At the rev-vdW-DF2 level, the reaction Al(dmap)(CH3)* → Al(dmap)* + CH3* on Al/Cu-terminated θ-CuAl2(101) (dmap: 1-dimethylamino-2-propoxide) shows a Al-C distance in the transition state (breaking bond) of 2.60 Å, a magnitude of the transition state's imaginary frequency (rigid slab) of 135 cm-1, a net Bader charge on the adsorbate in the transition state of -0.45 e and a zero-point correction to the forward barrier of -0.03 eV.